{"formula": "vacancy-compensated antipolar Pbca-Hf0.5Zr0.5O2 (3.12 cation% Al, 3.12 cation% Ga, 1.56% of O sites vacant)", "case": "stress-free, one quasi-random Hf15Zr15AlGaO63 cell", "xc": "DFT (LDA)", "remark": "not checked against measurements", "total energy difference with respect to the polar Pca2_1 polymorph [meV per formula unit]": -5.4}
{"formula": "monoclinic HfO2 of space group P21/c doped with La at a 3.12% cation-site fraction and F at a 1.56% anion-site fraction", "case": "stress-free, one quasi-random Hf31LaO63F cell", "xc": "r2SCAN+rVV10", "remark": "not checked against measurements", "total energy difference with respect to the polar Pca2_1 polymorph [meV per formula unit]": -35.6}
{"formula": "antipolar orthorhombic (Pbca) Hf0.5Zr0.5O2 with Gd on 6.25% of the cation sites, Ge on 3.12% of the cation sites and compensating vacancies on 1.56% of the O sites", "case": "stress-free, one quasi-random Zr15Hf14Gd2GeO63 cell", "xc": "r2SCAN+rVV10", "remark": "not checked against measurements", "total energy difference with respect to the polar Pca2_1 polymorph [meV per formula unit]": -11.0}
{"formula": "tetragonal (P42/nmc) Hf0.5Zr0.5O2 with Sm on 12.5% of the cation sites and compensating vacancies on 3.12% of the O sites", "case": "stress-free, one quasi-random Hf14Zr14Sm4O62 cell", "xc": "r2SCAN+rVV10", "remark": "this method missed its lab check; the polar phase is strongly distorted; the tetragonal cell is distorted, and is tetragonal only on average; nearer to cubic than to tetragonal", "total energy difference with respect to the polar Pca2_1 polymorph [meV per formula unit]": -27.5}
{"formula": "non-polar orthorhombic (Pbcn) HfO2 with B on 6.25% of the cation sites and compensating vacancies on 1.56% of the O sites", "case": "stress-free, one quasi-random Hf30B2O63 cell", "xc": "DFT (PBEsol)", "remark": "not checked against measurements", "total energy difference with respect to the polar Pca2_1 polymorph [meV per formula unit]": 99.6}
{"formula": "monoclinic (P21/c) Hf0.5Zr0.5O2 with La on 3.12% of the cation sites and Ta on 3.12% of the cation sites", "case": "stress-free, one quasi-random Hf15Zr15LaTaO64 cell", "xc": "DFT (PBEsol)", "remark": "not checked against measurements", "total energy difference with respect to the polar Pca2_1 polymorph [meV per formula unit]": -46.9}
{"formula": "(Lu, Ta) co-doped monoclinic HfO2 (P21/c) with 3.12% Lu and 3.12% Ta on the cation sites", "case": "stress-free, one quasi-random Hf30LuTaO64 cell", "xc": "DFT (r2SCAN)", "remark": "not checked against measurements", "total energy difference with respect to the polar Pca2_1 polymorph [meV per formula unit]": -59.6}
{"formula": "Co-substituted Pbca HfO2 (antipolar orthorhombic), Co/(all cations) = 6.25%, compensating O vacancy site fraction = 3.12%", "case": "stress-free, one quasi-random Hf30Co2O62 cell", "xc": "DFT (r2SCAN)", "remark": "not checked against measurements", "total energy difference with respect to the polar Pca2_1 polymorph [meV per formula unit]": -13.0}
{"formula": "monoclinic P21/c HfO2 with 9.38% cation-site Mn doping and 4.69% of O sites vacant for charge compensation", "case": "stress-free, one quasi-random Hf29Mn3O61 cell", "xc": "DFT (r2SCAN)", "remark": "not checked against measurements; the polar phase is strongly distorted", "total energy difference with respect to the polar Pca2_1 polymorph [meV per formula unit]": -44.7}
{"formula": "antipolar Pbca phase of ZrO2 with 25% Ti substitution on the cation sublattice", "case": "stress-free, one quasi-random Zr24Ti8O64 cell", "xc": "DFT (PBEsol)", "remark": "not checked against measurements", "total energy difference with respect to the polar Pca2_1 polymorph [meV per formula unit]": -2.2}
{"formula": "indium-doped o-HfO2 (Pbcn), dopant content 6.25% of cation sites, compensating oxygen-vacancy content 1.56% of oxygen sites", "case": "stress-free, one quasi-random Hf30In2O63 cell", "xc": "DFT (r2SCAN)", "remark": "not checked against measurements", "total energy difference with respect to the polar Pca2_1 polymorph [meV per formula unit]": 33.5}
{"formula": "antipolar orthorhombic (Pbca) HfO2 with Y on 6.25% of the cation sites and compensating vacancies on 1.56% of the O sites, with the dopants filling adjacent cation planes in turn, normal to the polar phase's b axis", "case": "stress-free, Hf30Y2O63 cell", "xc": "DFT (r2SCAN)", "remark": "not checked against measurements", "total energy difference with respect to the polar Pca2_1 polymorph [meV per formula unit]": -13.4}
{"formula": "non-polar orthorhombic (Pbcn) Hf0.5Zr0.5O2 with Ge on 3.12% of the cation sites and uncompensated vacancies on 1.56% of the O sites", "case": "stress-free, one quasi-random Zr16Hf15GeO63 cell", "xc": "HSE06 on r2SCAN+rVV10 geometries", "remark": "not checked against measurements", "total energy difference with respect to the polar Pca2_1 polymorph [meV per formula unit]": 33.9}
{"formula": "antipolar orthorhombic (Pbca) ZrO2 with Mo on 6.25% of the cation sites and compensating vacancies on 3.12% of the cation sites", "case": "stress-free, one quasi-random Zr29Mo2O64 cell", "xc": "r2SCAN+rVV10", "remark": "not checked against measurements", "total energy difference with respect to the polar Pca2_1 polymorph [meV per formula unit]": -5.6}
{"formula": "ZrO2, orthorhombic Pbca, antipolar, V_O site fraction 3.12%, uncompensated", "case": "stress-free, Zr32O62 cell", "xc": "DFT (r2SCAN)", "remark": "not checked against measurements", "total energy difference with respect to the polar Pca2_1 polymorph [meV per formula unit]": -12.5}
{"formula": "monoclinic ZrO2 of space group P21/c doped with Y at a 3.12% cation-site fraction and F at a 1.56% anion-site fraction", "case": "stress-free, one quasi-random Zr31YO63F cell", "xc": "DFT (r2SCAN)", "remark": "not checked against measurements", "total energy difference with respect to the polar Pca2_1 polymorph [meV per formula unit]": -46.8}